With r2SCAN meta-GGA, we obtain for Ca2CuNiN2 [P4_2/mnm] a V/N of 14.9 Å³/atom.